First-principles data

[r2SCAN meta-GGA] MnP-type IrSi (space group Pnma): shear modulus of elasticity = 95 GPa, Young's modulus E = 251 GPa
[HSE06 hybrid DFT] Ca10Se3F16 (space group Pmm2): calculated energy band gap = 2.37 eV
[HSE06 with independent particles] monoclinic ScAgO2 (space group P2/c), wavelength: 193: optical absorption coefficient at 193 nm (HSE06 bands) = 60.82 per μm, HSE06 high-frequency dielectric constant in the independent-particle approximation = 4.57, constringence from HSE06 hybrid-functional bands = 19.7
[r2SCAN, of the electrons alone, at long wavelengths] monoclinic InSb2S4Cl (space group C2/m): refractive index anisotropy (Δn) = 0.523, refractive index = 2.344
[r2SCAN+U] Y2Cu2O5 (space group Pnma): calculated Kane energy at the minimum direct band gap = 0.00 eV, calculated absorption onset offset E_onset − Eg = 0.12 eV, birefringence (λ = 589 nm) = 0.130, index of refraction at 589 nm = 2.36
[r2SCAN+rVV10] monoclinic SrGe5P6Se18 (space group Pc): cell volume per atom = 25.4 A^3/atom
[r2SCAN meta-GGA] orthorhombic VCsN2 (space group Cmce): phononic thermal conductivity κph parallel to the crystallographic a axis at 300 K from the BTE at the r2SCAN level = 6.73 W/m-K, r2SCAN lattice thermal conductivity κL in the b direction at 300 K from the phonon Boltzmann equation = 0.84 W/m-K, c-axis phonon thermal conductivity κph at T = 300 K (Boltzmann transport equation, r²SCAN meta-GGA) = 5.01 W/m-K, r2SCAN BTE mean free path Λ50 at 50% thermal conductivity accumulation at 300 K = 5.9 nm, isotopically pure average lattice thermal conductivity at 300 K (r2SCAN, BTE) = 4.20 W/m-K, four-phonon contribution to the total scattering rate of heat-carrying phonons at 300 K (BTE, r2SCAN) = 8.7 %
[r2SCAN+rVV10] monoclinic IrMgAs (space group C2/m): formation energy = -0.37 eV/atom